{"formula": "intermetallic SrAgGa4", "sg": "Cmcm, #63", "xc": "r²SCAN", "imaginary part of the interband dielectric function at 3 eV": 11, "imaginary part of the interband dielectric function at 5 eV": 3.9}